{"formula": "attack by H₂O₂, with retention of its O–O bond, that ruptures the Zr–O bond of a Zr(OH)F₂-OZr(OH)₃ cluster representing ZrO₂ in aqueous medium", "case": "with 3 extra explicit water molecules and 1 M etchant, route where the new group first attaches to the metal", "xc": "PBE0-D3(BJ)/SMD//B3LYP-D4", "remark": "this method missed its lab check; includes the metal's uptake of water; the metal may hold too few waters; forms with a further bridge, which can be much lower, were left out", "Gibbs energy of the fourth transition state relative to the separated reactants (Zr-O breaks, 25 °C) [kJ/mol]": -37.6, "Gibbs energy of the product complex relative to the separated reactants (25 °C) [kJ/mol]": -70.6}
{"formula": "bare monoclinic HfO2(-111)", "case": "Nb atom (in Cl4Nb; bonded to 4 Cl, and to 2 O of the surface) of reacted NbCl5 (split into Cl4Nb (on Hf and O) and Cl (on Hf)), coverage 0.76 per nm²", "xc": "r2SCAN ΔSCF on r2SCAN+rVV10 geometries", "remark": "not checked against measurements; other products may be lower; less sure for a transition metal in a compound", "initial-state part of the Nb 3d5/2 shift (relative to Nb bonded to 5 Cl in gaseous NbCl5) [eV]": -0.66}
{"formula": "Si in place of one Ti atom 0.2 Å below the TiN(100) surface", "xc": "r2SCAN+rVV10 on rescaled rev-vdW-DF2 geometries", "remark": "the same calculation in rev-vdW-DF2 missed its lab check on pure metals", "substitution energy (Si taken from solid Si, Ti returned to solid Ti) [eV]": 3.84}
{"formula": "4H-SiC", "sg": "P63mc", "case": "S on C's site next to interstitial O, 4H polytype, charge +1, spin 1/2, on the quasi-cubic site of C, about C1 symmetry, nucleus: Si with 4 C at 1.80 to 1.89 Å, 1.8 Å from the atom with the most spin", "xc": "DD-PBE0 on HSE06 geometries", "remark": "this charge is never the stable one; the isotropic part lacks core polarization", "isotropic ²⁹Si hyperfine coupling a [MHz]": 26.7, "axial ²⁹Si hyperfine coupling b (A∥ = a + 2b) [MHz]": -1.83}